DFT results

Compound  Symmetry  Case  expt.  Method  Remark  Result
monoclinic LiNb3O8  C2/c, monoclinic  -  -  DFT (PBEsol)  -  CBM effective mass 1.41 m0
orthorhombic In4NSb3  Pmm2, orthorhombic  -  -  r2SCAN+D3(BJ)-ATM  -  electronic density of states near the Fermi level (within about 0.4 eV) 0.136 states/eV per atom
Mg2La2Ag3AuIn2  C2  on the lattice of Mg2La2Ag3AuAl2  -  DFT (PBEsol)  -  electronic density of states near the Fermi level (within about 0.2 eV) 0.708 states/eV per atom
rhombohedral In2Al3P4As  R3m, rhombohedral  -  -  r2SCAN meta-GGA  -  lowest zone-centre optic mode frequency (negative when imaginary) 42.81 1/cm
MoOBr2I2  C2/m  -  -  rMS-RPBEl  doubtful: it includes the strain energy of another functional's geometry  formation energy per atom -0.49 eV/atom
Hf3TaRh2  P4/mmm  -  -  DFT (PBEsol)  without LO-TO splitting  highest optical phonon frequency at Γ 187 1/cm
La2PtAg  P4/mmm  -  -  HSE06 hybrid DFT  doubtful: it includes the strain energy of another functional's geometry  formation energy per atom -0.73 eV/atom
M-type LuTaO4  -  -0.8% biaxial strain in the (001) plane  -  DFT (PBEsol)  without LO-TO splitting  highest optical phonon frequency at Γ 815 1/cm
trigonal VMo2AlN4  P3m1, trigonal  -  -  PET-OMAD-S (machine-learned potential)  -  elastic stiffness c44 56.41 GPa; Poisson's ratio νH in the Hill approximation 0.405; longitudinal wave speed cL in a polycrystal 7.030 km/s; transverse wave speed cT in a polycrystalline solid 2.809 km/s; Debye temperature (elastic) 424.0 K
TiPt5  Cmmm  on the lattice of TiRu5  -  r2SCAN+SOC  -  calculated bandgap energy 0.00 eV
wurtzite CdSe  P63mc, hexagonal  -0.5% biaxial strain in the (10-10) plane  unstrained CdSe (hexagonal, point group 6mm, P63mc): thermal conductivity 6.2 W/(m K) (single crystal, in the basal plane, 293 K), thermal conductivity 6.9 W/(m K) (single crystal, along c, 293 K); unstrained CdSe (wurtzite, P63mc): thermal conductivity 6.2 W/(m K) (single crystal)  DFT (PBEsol)  -  lowest zone-centre optic mode frequency (negative when imaginary) 28.38 1/cm; average lattice thermal conductivity at 300 K 7.059 W/m-K; κph(300 K) perpendicular to the c axis 6.818 W/m-K; lattice thermal conductivity in the c direction at 300 K 7.540 W/m-K; κl,avg (300 K, no isotope scattering) 7.244 W/m-K
B3 BeTe  -  +1.12% shear strain between [110] and [001]  unstrained BeTe (F-43m): band gap 2.8 eV  r2SCAN0  -  calculated bandgap energy 3.53 eV